Relaxed structures from a DFT study of W on Si's site at the Si core of the basal 90° Shockley partial in SiC (P63mc)

They can include metastable forms and reference structures, such as a clean host or a free molecule. Learned potentials proposed many of the starting structures, and made any amorphous part.

The defect in the dipole's cell (C448Si447W, net moment 2 μB), relaxed in r2SCAN:
896
Lattice="19.5304 -20.1947 -1.4829 17.7455 20.1947 1.5496 0 0 12.3107" pbc="T T T"
C 7.011 -2.978 -0.085
Si 5.333 -2.252 -0.105
C 19.103 -17.967 -0.037
Si 20.901 -17.343 -0.037
C 15.691 -15.425 -0.016
C 20.984 -15.449 -0.012
Si 17.464 -14.801 -0.01
Si 22.776 -14.825 -0.005
C 17.502 -12.908 0.012
C 22.815 -12.92 0.022
Si 15.74 -12.276 0.014
Si 21.042 -12.285 0.02
Si 26.388 -12.313 0.045
C 10.434 -10.416 0.024
C 15.741 -10.397 0.033
C 21.053 -10.39 0.04
Si 13.969 -9.779 0.034
Si 19.274 -9.76 0.041
Si 24.618 -9.747 0.049
C 8.65 -7.951 0.005
Si 10.423 -7.356 0.038
C 31.81 -5.316 0.026
Si 6.935 -4.851 -0.033
Si 28.178 -4.575 0.036
C 33.734 -2.81 -0.009
C 28.169 -2.601 0.001
Si 31.966 -2.149 -0.024
C 26.397 -10.395 0.052
C 13.944 -7.901 0.052
C 19.251 -7.864 0.061
C 24.615 -7.83 0.065
C 29.969 -7.824 0.051
Si 15.699 -7.259 0.061
Si 21.023 -7.231 0.067
Si 26.398 -7.177 0.066
C 10.414 -5.507 0.062
C 15.646 -5.376 0.086
C 20.968 -5.339 0.089
C 26.383 -5.256 0.081
Si 12.14 -4.819 0.085
Si 17.393 -4.728 0.092
Si 22.737 -4.693 0.096
C 12.085 -2.934 0.133
C 17.278 -2.836 0.116
C 22.62 -2.8 0.126
Si 15.482 -2.22 0.126
Si 20.793 -2.189 0.121
Si 26.225 -2.076 0.133
C 20.576 -0.306 0.14
Si 18.769 0.319 0.131
Si 10.321 -2.407 0.157
C 15.254 -0.336 0.154
Si 13.427 0.277 0.199
Si 24.047 0.368 0.197
C 25.842 -0.221 0.302
C 9.898 -0.573 0.452
C 8.31 -0.557 1.1
C 29.622 -0.195 1.303
C 4.436 -2.873 1.446
Si 7.891 -2.39 1.441
Si 2.713 -2.208 1.447
C 2.932 -0.313 1.409
Si 4.76 0.296 1.363
Si 31.412 0.386 1.424
C 4.938 2.186 1.428
Si 6.777 2.769 1.437
Si 18.245 -17.331 1.505
C 23.657 -15.469 1.53
C 18.329 -15.44 1.526
Si 14.835 -14.777 1.527
Si 20.111 -14.811 1.531
C 14.86 -12.894 1.549
Si 7.769 -7.35 1.537
C 7.781 -5.494 1.521
C 30.998 -2.758 1.528
Si 34.668 -2.183 1.523
Si 29.208 -2.051 1.5
C 34.88 -0.29 1.486
Si 36.683 0.336 1.498
C 31.588 2.274 1.497
Si 33.361 2.882 1.51
Si 28.168 3.02 1.525
C 6.819 4.678 1.493
C 28.181 4.868 1.541
Si 29.95 5.45 1.538
Si 10.423 10.439 1.543
Si 15.766 10.406 1.55
C 15.795 12.31 1.528
C 21.099 12.285 1.531
Si 17.58 12.933 1.525
Si 22.872 12.888 1.534
Si 12.238 12.976 1.527
C 17.642 14.827 1.503
C 22.908 14.765 1.51
Si 14.096 15.487 1.501
Si 19.433 15.456 1.498
C 19.554 17.353 1.467
Si 17.81 17.999 1.468
C 20.152 -12.912 1.554
C 25.488 -12.944 1.577
Si 13.096 -12.272 1.55
Si 18.385 -12.282 1.555
Si 23.712 -12.294 1.567
C 13.095 -10.406 1.567
C 18.391 -10.394 1.575
C 23.725 -10.388 1.584
Si 11.321 -9.807 1.564
Si 16.616 -9.765 1.577
Si 21.942 -9.754 1.583
Si 27.288 -9.746 1.594
C 11.306 -7.945 1.576
C 16.59 -7.875 1.597
C 21.928 -7.85 1.602
C 27.294 -7.818 1.601
Si 13.057 -7.298 1.593
Si 18.353 -7.243 1.603
Si 23.706 -7.209 1.607
Si 29.077 -7.17 1.589
C 13.021 -5.425 1.62
C 18.296 -5.356 1.626
C 23.665 -5.31 1.628
C 29.091 -5.235 1.576
Si 9.544 -4.917 1.602
Si 14.754 -4.753 1.63
Si 20.054 -4.715 1.632
Si 30.923 -4.659 1.562
Si 25.445 -4.646 1.631
C 10.509 2.085 1.648
C 21.25 2.224 1.647
C 26.432 2.388 1.639
Si 12.302 2.768 1.648
Si 17.699 2.833 1.641
Si 22.987 2.874 1.646
C 12.234 4.671 1.604
C 17.612 4.721 1.612
C 22.921 4.759 1.611
Si 8.625 5.288 1.561
Si 14.016 5.329 1.604
Si 19.377 5.359 1.608
Si 24.664 5.43 1.597
C 8.634 7.22 1.555
C 13.985 7.237 1.579
C 19.333 7.251 1.584
C 24.643 7.3 1.578
C 29.957 7.319 1.559
Si 12.198 7.864 1.569
Si 17.552 7.875 1.579
Si 22.868 7.894 1.58
Si 28.183 7.921 1.563
C 12.197 9.778 1.55
C 17.54 9.768 1.556
C 22.857 9.767 1.563
Si 21.087 10.397 1.556
Si 26.402 10.38 1.566
C 9.558 -3.086 1.667
C 14.652 -2.86 1.663
C 19.934 -2.822 1.657
C 25.351 -2.747 1.669
Si 12.869 -2.261 1.682
Si 18.125 -2.203 1.657
Si 23.487 -2.158 1.67
C 17.919 -0.319 1.671
C 23.219 -0.281 1.722
Si 16.105 0.307 1.684
Si 21.419 0.335 1.683
C 15.936 2.199 1.651
C 12.577 -0.378 1.765
Si 10.705 0.186 1.892
Si 26.624 0.543 1.883
Si 7.493 0.209 2.746
Si 28.833 0.547 2.806
C 5.621 -0.356 2.873
C 19.104 -17.967 3.041
Si 20.901 -17.343 3.041
Si 6.936 -4.851 3.045
C 7.012 -2.977 2.993
Si 5.334 -2.249 2.972
C 32.237 -0.263 2.976
Si 2.073 0.325 2.956
Si 34.036 0.35 3.02
C 7.685 2.107 2.967
C 2.241 2.216 2.98
C 34.206 2.24 3.046
C 29.01 2.394 3.042
Si 4.056 2.828 2.975
Si 30.769 2.943 3.043
Si 5.93 5.334 3.034
C 14.973 14.842 3.043
C 20.287 14.812 3.041
Si 22.069 15.425 3.039
Si 16.775 15.468 3.037
C 16.894 17.366 3.012
C 15.691 -15.425 3.062
C 20.984 -15.449 3.066
Si 17.464 -14.801 3.068
Si 22.776 -14.825 3.073
C 17.501 -12.908 3.09
C 22.815 -12.92 3.1
Si 15.739 -12.276 3.091
Si 21.042 -12.285 3.098
Si 26.388 -12.313 3.123
C 10.441 -10.417 3.098
C 15.739 -10.397 3.111
C 21.053 -10.39 3.118
C 26.397 -10.396 3.13
Si 13.967 -9.779 3.111
Si 19.274 -9.76 3.119
Si 24.618 -9.747 3.127
C 8.653 -7.951 3.081
C 13.944 -7.901 3.13
C 19.251 -7.864 3.139
C 24.615 -7.83 3.143
C 29.97 -7.824 3.129
Si 10.425 -7.356 3.115
Si 15.698 -7.259 3.139
Si 21.023 -7.231 3.144
Si 26.398 -7.177 3.144
C 10.415 -5.507 3.139
C 31.811 -5.316 3.104
Si 28.178 -4.575 3.114
C 33.735 -2.81 3.068
C 28.169 -2.601 3.079
Si 31.967 -2.149 3.053
Si 9.544 2.693 3.139
C 9.526 4.627 3.118
C 14.932 4.707 3.149
C 20.276 4.73 3.15
C 25.547 4.831 3.136
C 30.815 4.816 3.071
Si 11.318 5.296 3.133
Si 16.705 5.349 3.144
Si 22.03 5.379 3.146
Si 27.302 5.465 3.091
C 11.307 7.22 3.111
C 16.663 7.247 3.118
C 21.994 7.266 3.123
C 27.297 7.326 3.1
Si 9.528 7.866 3.095
Si 14.877 7.871 3.113
Si 20.215 7.878 3.115
Si 25.522 7.912 3.113
C 9.533 9.789 3.083
C 14.868 9.771 3.088
C 20.201 9.763 3.079
C 25.516 9.773 3.105
Si 13.095 10.417 3.084
Si 18.43 10.403 3.086
Si 23.742 10.386 3.097
C 13.121 12.329 3.068
C 18.454 12.3 3.066
C 23.741 12.26 3.078
Si 14.915 12.946 3.063
Si 20.231 12.922 3.063
C 15.646 -5.376 3.164
C 20.968 -5.339 3.166
C 26.383 -5.256 3.159
Si 12.141 -4.819 3.163
Si 17.393 -4.728 3.17
Si 22.737 -4.693 3.174
C 12.085 -2.934 3.211
C 17.277 -2.836 3.194
C 22.62 -2.8 3.204
Si 10.322 -2.406 3.234
Si 15.482 -2.22 3.204
Si 20.793 -2.189 3.198
Si 26.225 -2.076 3.21
C 15.254 -0.336 3.231
C 20.576 -0.306 3.218
Si 18.769 0.32 3.208
C 13.243 2.169 3.2
C 18.604 2.211 3.184
C 23.868 2.258 3.191
Si 15.017 2.815 3.184
Si 20.357 2.845 3.18
Si 25.571 2.969 3.175
Si 13.427 0.277 3.277
Si 24.047 0.368 3.274
C 25.842 -0.221 3.379
C 9.898 -0.572 3.529
C 8.311 -0.555 4.177
C 29.621 -0.195 4.38
Si 4.76 0.296 4.441
C 4.438 -2.867 4.523
Si 7.893 -2.387 4.518
Si 2.712 -2.208 4.525
C 2.931 -0.313 4.487
Si 31.412 0.386 4.501
C 4.938 2.186 4.505
Si 6.777 2.769 4.515
C 19.552 17.361 4.54
Si 17.808 18.002 4.544
C 18.005 19.896 4.519
Si 18.245 -17.331 4.582
C 23.657 -15.469 4.608
C 18.329 -15.44 4.603
Si 14.835 -14.777 4.605
Si 20.111 -14.811 4.608
C 14.86 -12.895 4.627
C 20.152 -12.912 4.632
Si 13.095 -12.273 4.628
Si 18.385 -12.282 4.633
Si 23.712 -12.294 4.644
C 13.093 -10.406 4.645
Si 11.32 -9.807 4.643
Si 7.773 -7.348 4.615
C 7.784 -5.491 4.598
Si 30.923 -4.659 4.64
C 30.998 -2.758 4.606
Si 34.669 -2.184 4.601
Si 29.208 -2.051 4.577
C 34.88 -0.29 4.564
Si 36.683 0.336 4.576
C 31.588 2.274 4.574
Si 33.361 2.882 4.588
Si 28.168 3.019 4.602
C 6.819 4.678 4.571
C 28.182 4.867 4.617
Si 8.626 5.288 4.638
Si 29.951 5.45 4.616
C 8.634 7.22 4.633
C 19.327 7.236 4.646
C 29.959 7.319 4.636
Si 12.2 7.864 4.647
Si 28.186 7.92 4.639
C 12.201 9.778 4.628
C 17.523 9.767 4.617
C 22.858 9.768 4.639
Si 10.425 10.439 4.621
Si 15.759 10.407 4.62
Si 21.084 10.397 4.599
Si 26.413 10.38 4.637
C 15.794 12.31 4.604
C 21.096 12.287 4.606
Si 17.579 12.935 4.599
Si 22.872 12.888 4.612
Si 12.239 12.975 4.605
C 17.641 14.829 4.579
C 22.909 14.766 4.588
Si 14.097 15.486 4.579
Si 19.43 15.468 4.569
C 25.488 -12.944 4.654
C 18.39 -10.394 4.653
C 23.725 -10.388 4.661
Si 16.616 -9.765 4.654
Si 21.942 -9.754 4.661
Si 27.289 -9.746 4.672
C 11.305 -7.945 4.655
C 16.59 -7.875 4.675
C 21.928 -7.85 4.68
C 27.294 -7.818 4.679
Si 13.057 -7.298 4.671
Si 18.353 -7.243 4.681
Si 23.706 -7.209 4.685
Si 29.078 -7.17 4.667
C 13.021 -5.425 4.698
C 18.296 -5.356 4.704
C 23.665 -5.31 4.706
C 29.091 -5.235 4.654
Si 9.546 -4.916 4.679
Si 14.754 -4.753 4.708
Si 20.054 -4.714 4.71
Si 25.445 -4.645 4.709
C 9.559 -3.085 4.744
C 14.652 -2.86 4.74
C 19.934 -2.822 4.734
C 25.351 -2.746 4.746
Si 18.125 -2.203 4.735
Si 23.487 -2.158 4.747
C 17.919 -0.318 4.749
C 10.509 2.085 4.726
C 15.935 2.198 4.729
C 21.249 2.226 4.725
C 26.433 2.386 4.715
Si 12.302 2.769 4.726
Si 17.698 2.832 4.719
Si 22.988 2.874 4.723
C 12.235 4.672 4.682
C 17.609 4.719 4.689
C 22.922 4.757 4.688
Si 14.018 5.33 4.681
Si 19.373 5.351 4.679
Si 24.665 5.429 4.674
C 13.988 7.238 4.656
C 24.644 7.3 4.657
Si 17.55 7.874 4.651
Si 22.869 7.895 4.658
Si 12.869 -2.261 4.76
C 12.577 -0.378 4.843
C 23.219 -0.28 4.799
Si 16.105 0.306 4.761
Si 21.418 0.336 4.761
Si 10.705 0.186 4.97
Si 26.624 0.542 4.96
Si 7.493 0.21 5.825
Si 28.833 0.547 5.884
C 5.621 -0.355 5.951
Si 2.073 0.325 6.034
C 7.685 2.107 6.045
C 19.103 -17.967 6.118
Si 20.901 -17.343 6.118
C 15.691 -15.425 6.14
C 20.984 -15.449 6.143
Si 17.464 -14.801 6.146
Si 6.944 -4.839 6.122
C 7.017 -2.968 6.07
C 33.735 -2.81 6.146
Si 5.335 -2.248 6.051
Si 31.967 -2.149 6.131
C 32.237 -0.263 6.054
Si 34.036 0.35 6.098
C 2.241 2.216 6.058
C 34.206 2.24 6.124
C 29.01 2.393 6.119
Si 4.056 2.828 6.053
Si 30.769 2.943 6.121
C 30.814 4.816 6.149
Si 5.93 5.334 6.111
C 20.142 9.721 6.067
Si 18.405 10.403 6.146
C 13.123 12.329 6.146
C 18.453 12.302 6.141
Si 14.917 12.945 6.141
Si 20.224 12.954 6.128
C 14.974 14.842 6.121
C 20.282 14.837 6.107
Si 22.071 15.433 6.115
Si 16.777 15.467 6.115
C 16.895 17.366 6.09
Si 22.776 -14.825 6.15
C 17.501 -12.908 6.168
C 22.815 -12.92 6.177
Si 15.739 -12.276 6.169
Si 21.042 -12.285 6.176
Si 26.388 -12.313 6.201
C 10.439 -10.417 6.18
C 15.739 -10.397 6.189
C 21.053 -10.39 6.195
C 26.398 -10.396 6.207
Si 13.967 -9.779 6.189
Si 19.273 -9.76 6.196
Si 24.618 -9.747 6.205
C 8.652 -7.952 6.161
C 13.943 -7.901 6.207
C 19.251 -7.863 6.216
C 24.615 -7.83 6.22
C 29.97 -7.824 6.206
Si 10.424 -7.356 6.193
Si 15.698 -7.259 6.217
Si 21.023 -7.231 6.222
Si 26.398 -7.177 6.222
C 10.415 -5.507 6.217
C 15.646 -5.376 6.242
C 20.968 -5.339 6.244
C 26.383 -5.256 6.236
C 31.811 -5.316 6.181
Si 12.141 -4.819 6.241
Si 17.393 -4.728 6.247
Si 28.179 -4.575 6.191
C 28.169 -2.601 6.156
Si 9.544 2.693 6.217
C 9.527 4.627 6.196
C 14.933 4.708 6.227
C 20.274 4.733 6.228
C 25.55 4.825 6.211
Si 11.319 5.297 6.211
Si 16.707 5.35 6.223
Si 22.031 5.375 6.222
Si 27.305 5.463 6.168
C 11.308 7.22 6.188
C 16.668 7.25 6.198
C 21.996 7.262 6.199
C 27.303 7.323 6.176
Si 9.528 7.866 6.172
Si 14.881 7.872 6.192
Si 20.208 7.852 6.178
Si 25.53 7.908 6.189
C 9.534 9.789 6.161
C 14.875 9.772 6.169
C 25.54 9.77 6.173
Si 13.099 10.417 6.164
Si 23.774 10.385 6.162
C 23.745 12.261 6.156
Si 22.737 -4.693 6.251
C 12.085 -2.934 6.289
C 17.277 -2.836 6.272
C 22.62 -2.8 6.281
Si 10.322 -2.406 6.312
Si 15.482 -2.22 6.282
Si 20.793 -2.189 6.276
Si 26.225 -2.076 6.288
C 15.254 -0.335 6.309
C 20.576 -0.305 6.295
Si 18.769 0.32 6.286
C 13.244 2.17 6.277
C 18.604 2.212 6.262
C 23.868 2.257 6.269
Si 15.018 2.816 6.262
Si 20.356 2.847 6.258
Si 25.572 2.965 6.252
Si 13.427 0.278 6.354
Si 24.047 0.367 6.352
C 25.841 -0.221 6.457
C 9.898 -0.572 6.607
C 8.311 -0.554 7.257
C 29.622 -0.195 7.458
Si 4.76 0.296 7.519
C 4.438 -2.867 7.602
Si 7.893 -2.386 7.598
Si 2.712 -2.207 7.605
C 2.931 -0.313 7.565
C 34.88 -0.29 7.642
Si 31.412 0.386 7.579
C 4.938 2.187 7.583
Si 6.778 2.77 7.593
C 6.819 4.678 7.649
C 19.554 17.358 7.623
Si 17.81 18 7.623
C 18.006 19.896 7.596
Si 18.245 -17.331 7.66
C 23.657 -15.469 7.685
C 18.329 -15.44 7.681
Si 14.835 -14.777 7.682
Si 20.111 -14.811 7.686
C 14.86 -12.895 7.705
C 20.152 -12.912 7.71
C 25.488 -12.944 7.732
Si 13.096 -12.273 7.707
Si 18.385 -12.282 7.711
Si 23.712 -12.294 7.722
C 13.094 -10.406 7.724
C 18.39 -10.394 7.731
C 23.725 -10.388 7.739
Si 11.32 -9.807 7.723
Si 16.616 -9.765 7.732
Si 21.942 -9.754 7.739
Si 27.289 -9.746 7.749
C 11.305 -7.945 7.733
Si 7.773 -7.348 7.693
Si 13.057 -7.298 7.749
Si 29.078 -7.17 7.744
C 7.783 -5.491 7.676
C 29.091 -5.235 7.732
Si 30.923 -4.659 7.717
C 30.998 -2.759 7.684
Si 34.669 -2.184 7.678
Si 29.208 -2.051 7.655
Si 36.683 0.336 7.653
C 31.587 2.274 7.652
Si 33.361 2.882 7.665
Si 28.168 3.018 7.68
C 28.181 4.866 7.696
Si 8.626 5.288 7.716
Si 29.951 5.45 7.694
C 8.635 7.22 7.71
C 13.989 7.239 7.734
C 19.336 7.252 7.739
C 24.665 7.281 7.734
C 29.959 7.318 7.714
Si 12.201 7.864 7.725
Si 17.556 7.879 7.734
Si 22.892 7.863 7.736
Si 28.186 7.919 7.718
C 22.983 9.721 7.718
C 12.202 9.778 7.705
C 17.545 9.772 7.712
Si 10.426 10.439 7.699
Si 15.768 10.408 7.705
W 21.082 10.414 7.717
Si 26.41 10.379 7.721
C 15.797 12.31 7.684
C 21.1 12.441 7.682
Si 17.583 12.933 7.681
Si 22.889 12.92 7.688
Si 12.239 12.975 7.683
C 17.644 14.826 7.659
C 22.923 14.791 7.665
Si 14.098 15.486 7.656
Si 19.433 15.462 7.653
C 16.59 -7.875 7.752
C 21.928 -7.85 7.758
C 27.294 -7.818 7.757
Si 18.353 -7.243 7.759
Si 23.706 -7.209 7.763
C 13.021 -5.425 7.776
C 18.296 -5.356 7.782
C 23.665 -5.31 7.783
Si 9.546 -4.916 7.758
Si 14.754 -4.753 7.785
Si 20.054 -4.714 7.788
Si 25.445 -4.645 7.786
C 9.559 -3.085 7.822
C 14.652 -2.86 7.818
C 19.934 -2.822 7.812
C 25.351 -2.746 7.824
Si 12.868 -2.261 7.838
Si 18.125 -2.203 7.812
Si 23.486 -2.158 7.825
C 17.919 -0.318 7.826
Si 16.105 0.307 7.839
Si 21.418 0.336 7.838
C 10.509 2.085 7.804
C 15.936 2.2 7.806
C 21.249 2.227 7.802
C 26.432 2.387 7.794
Si 12.303 2.769 7.803
Si 17.699 2.833 7.797
Si 22.988 2.873 7.802
C 12.235 4.672 7.76
C 17.612 4.722 7.767
C 22.924 4.757 7.767
Si 14.019 5.331 7.759
Si 19.376 5.358 7.763
Si 24.673 5.418 7.752
C 12.577 -0.378 7.92
C 23.219 -0.28 7.877
Si 10.705 0.186 8.048
Si 26.624 0.542 8.039
Si 7.493 0.21 8.903
C 5.621 -0.356 9.03
Si 28.833 0.547 8.962
C 7.012 -2.977 9.148
Si 5.334 -2.249 9.129
C 32.237 -0.263 9.131
Si 2.073 0.325 9.112
C 7.685 2.107 9.123
C 2.241 2.216 9.136
Si 4.056 2.829 9.13
C 19.103 -17.967 9.196
Si 20.901 -17.343 9.196
C 15.691 -15.425 9.217
C 20.984 -15.449 9.221
Si 17.464 -14.801 9.223
Si 22.776 -14.825 9.228
C 17.501 -12.908 9.245
Si 15.739 -12.276 9.247
C 8.653 -7.951 9.24
Si 6.936 -4.851 9.199
C 33.735 -2.81 9.224
C 28.169 -2.601 9.234
Si 31.967 -2.149 9.209
Si 34.036 0.35 9.176
C 34.206 2.24 9.202
C 29.01 2.393 9.198
Si 30.769 2.943 9.199
C 30.814 4.816 9.227
Si 5.93 5.334 9.189
Si 27.305 5.463 9.247
Si 9.528 7.866 9.25
C 9.534 9.789 9.238
C 14.875 9.772 9.249
Si 13.099 10.417 9.241
C 13.123 12.329 9.224
C 18.454 12.3 9.227
C 23.744 12.261 9.233
Si 14.917 12.945 9.22
Si 20.225 12.951 9.234
C 14.974 14.842 9.199
C 20.282 14.836 9.209
Si 22.071 15.432 9.196
Si 16.777 15.467 9.194
C 16.895 17.366 9.168
C 22.815 -12.92 9.255
Si 21.042 -12.285 9.253
Si 26.388 -12.313 9.278
C 10.441 -10.417 9.262
C 15.74 -10.397 9.267
C 21.053 -10.39 9.273
C 26.397 -10.395 9.284
Si 13.967 -9.779 9.267
Si 19.274 -9.76 9.274
Si 24.618 -9.747 9.282
C 13.944 -7.901 9.285
C 19.251 -7.863 9.294
C 24.615 -7.83 9.298
C 29.97 -7.824 9.284
Si 10.424 -7.356 9.272
Si 15.698 -7.259 9.294
Si 21.023 -7.231 9.3
Si 26.398 -7.177 9.299
C 10.415 -5.507 9.296
C 15.646 -5.376 9.319
C 20.968 -5.339 9.322
C 26.383 -5.256 9.314
C 31.811 -5.316 9.259
Si 12.141 -4.819 9.319
Si 17.393 -4.728 9.325
Si 22.737 -4.693 9.329
Si 28.178 -4.575 9.269
C 17.277 -2.836 9.349
C 18.604 2.212 9.34
C 23.868 2.257 9.347
Si 9.544 2.693 9.294
Si 15.018 2.816 9.34
Si 20.356 2.847 9.337
Si 25.572 2.965 9.332
C 9.527 4.627 9.274
C 14.933 4.708 9.304
C 20.274 4.733 9.309
C 25.55 4.826 9.295
Si 11.319 5.297 9.288
Si 16.707 5.35 9.301
Si 22.031 5.374 9.303
C 11.308 7.22 9.265
C 16.668 7.25 9.276
C 21.996 7.261 9.279
C 27.303 7.323 9.257
Si 20.206 7.849 9.296
Si 14.881 7.872 9.27
Si 25.53 7.908 9.27
C 25.541 9.77 9.272
Si 18.404 10.401 9.27
Si 23.775 10.385 9.269
C 12.085 -2.934 9.367
C 22.62 -2.8 9.359
Si 10.322 -2.407 9.39
Si 15.482 -2.22 9.359
Si 20.793 -2.189 9.354
Si 26.225 -2.076 9.366
C 15.254 -0.336 9.386
C 20.576 -0.306 9.373
Si 13.427 0.278 9.432
Si 18.769 0.32 9.363
Si 24.047 0.367 9.43
C 13.244 2.17 9.355
C 20.138 9.715 9.368
C 25.842 -0.221 9.535
C 9.898 -0.573 9.685
C 8.31 -0.557 10.333
C 29.621 -0.195 10.536
C 2.932 -0.313 10.643
Si 4.76 0.296 10.596
Si 18.245 -17.331 10.738
C 4.436 -2.873 10.679
Si 7.891 -2.39 10.674
Si 2.713 -2.208 10.683
Si 29.208 -2.051 10.733
C 34.88 -0.29 10.72
Si 36.683 0.336 10.731
Si 31.412 0.386 10.657
C 4.938 2.186 10.661
C 31.587 2.274 10.73
Si 6.778 2.77 10.67
Si 33.361 2.882 10.743
C 6.819 4.678 10.726
C 17.642 14.828 10.738
C 22.908 14.765 10.742
Si 14.097 15.486 10.734
Si 19.43 15.467 10.738
C 19.552 17.361 10.705
Si 17.808 18.002 10.702
C 18.005 19.896 10.674
C 23.657 -15.469 10.763
C 18.329 -15.44 10.759
Si 14.835 -14.777 10.76
Si 20.111 -14.811 10.764
C 14.86 -12.895 10.783
C 20.153 -12.912 10.787
C 25.488 -12.944 10.809
Si 13.096 -12.272 10.785
Si 18.385 -12.282 10.788
Si 23.712 -12.294 10.8
C 13.095 -10.406 10.803
C 18.391 -10.394 10.808
C 23.725 -10.388 10.816
Si 11.321 -9.807 10.802
Si 16.616 -9.765 10.809
Si 21.942 -9.754 10.816
Si 27.288 -9.746 10.827
C 11.306 -7.945 10.811
C 16.59 -7.875 10.83
C 21.928 -7.85 10.835
C 27.294 -7.818 10.834
Si 7.769 -7.35 10.771
Si 13.057 -7.298 10.826
Si 18.353 -7.243 10.836
Si 23.706 -7.209 10.84
Si 29.077 -7.17 10.822
C 7.781 -5.494 10.753
C 29.091 -5.235 10.809
Si 9.544 -4.917 10.835
Si 30.923 -4.659 10.795
C 30.998 -2.758 10.761
Si 34.668 -2.184 10.756
Si 28.168 3.019 10.759
C 12.235 4.672 10.837
C 17.609 4.718 10.846
C 22.922 4.757 10.846
C 28.182 4.867 10.775
Si 8.626 5.288 10.794
Si 14.018 5.33 10.837
Si 19.373 5.349 10.849
Si 24.665 5.429 10.83
Si 29.951 5.45 10.772
C 8.634 7.22 10.787
C 13.988 7.238 10.811
C 19.326 7.233 10.834
C 24.645 7.3 10.811
C 29.959 7.319 10.793
Si 12.2 7.864 10.802
Si 17.549 7.873 10.817
Si 22.869 7.894 10.813
Si 28.186 7.92 10.797
C 12.201 9.778 10.783
C 17.522 9.767 10.807
C 22.858 9.768 10.797
Si 10.425 10.439 10.776
Si 15.759 10.407 10.791
Si 21.083 10.394 10.824
Si 26.414 10.38 10.806
C 15.794 12.31 10.763
C 21.097 12.284 10.766
Si 17.579 12.934 10.761
Si 22.871 12.888 10.766
Si 12.239 12.975 10.76
C 13.021 -5.424 10.853
C 18.296 -5.356 10.859
C 23.665 -5.31 10.861
Si 14.754 -4.753 10.863
Si 20.054 -4.714 10.865
Si 25.445 -4.645 10.864
C 9.558 -3.086 10.9
C 14.652 -2.86 10.896
C 19.934 -2.822 10.889
C 25.351 -2.746 10.902
Si 12.869 -2.261 10.915
Si 18.126 -2.203 10.89
Si 23.487 -2.158 10.903
C 17.919 -0.318 10.904
Si 16.105 0.306 10.917
Si 21.418 0.335 10.916
C 10.509 2.085 10.882
C 15.935 2.198 10.884
C 21.249 2.226 10.88
C 26.432 2.387 10.873
Si 12.302 2.768 10.881
Si 17.698 2.831 10.874
Si 22.988 2.873 10.88
C 12.577 -0.378 10.998
C 23.219 -0.28 10.955
Si 10.705 0.186 11.125
Si 26.624 0.542 11.117
Si 7.493 0.208 11.98
Si 28.833 0.547 12.04
C 5.62 -0.358 12.107
C 32.237 -0.262 12.209
Si 2.073 0.325 12.19
C 7.685 2.106 12.2
C 2.241 2.216 12.213
Si 4.056 2.829 12.208
C 16.894 17.366 12.246
Si 34.036 0.35 12.253
C 34.206 2.24 12.279
C 29.01 2.393 12.275
Si 30.769 2.943 12.277
C 30.815 4.816 12.305
Si 5.93 5.334 12.266
Si 27.302 5.465 12.324
C 11.307 7.22 12.343
C 27.298 7.326 12.333
Si 9.528 7.866 12.327
Si 14.877 7.871 12.349
Si 25.522 7.912 12.346
C 9.533 9.789 12.315
C 14.868 9.771 12.329
C 25.516 9.773 12.34
Si 13.095 10.417 12.321
Si 18.43 10.402 12.33
Si 23.742 10.386 12.334
C 13.122 12.329 12.302
C 18.454 12.299 12.302
C 23.741 12.26 12.311
Si 14.915 12.946 12.298
Si 20.231 12.921 12.3
C 14.973 14.842 12.277
C 20.287 14.811 12.276
Si 22.069 15.425 12.272
Si 16.775 15.468 12.272
C 13.243 2.169 12.433
C 18.604 2.211 12.417
C 23.868 2.258 12.425
Si 9.543 2.693 12.372
Si 15.017 2.815 12.418
Si 20.357 2.845 12.415
Si 25.571 2.969 12.409
C 9.526 4.627 12.351
C 14.932 4.707 12.383
C 20.276 4.729 12.388
C 25.547 4.831 12.37
Si 11.318 5.296 12.366
Si 16.705 5.348 12.38
Si 22.03 5.378 12.38
C 16.662 7.247 12.356
C 21.994 7.266 12.355
Si 20.215 7.877 12.357
C 20.2 9.763 12.351
C 18.007 19.895 13.752
